Simulation summary

[r²SCAN on r²SCAN+rVV10 geometries] hydroxylated α-Al2O3 (0001) facet with bridge-bonded OH at a surface concentration of 15.3/nm², surface Al atom (bonded to 5 O; 1.4 Å below the adsorbate-free surface's top heavy atom) beside the adsorbed product of the step O-H* + MoCl5 → O-MoCl4* + HCl, θ = 0.73 nm⁻² (remark: the product may have lower forms): ground-state partial charge on Al from Bader analysis = 2.50 e, Bader charge on core-ionised Al, counting the hole's positive charge = 2.97 e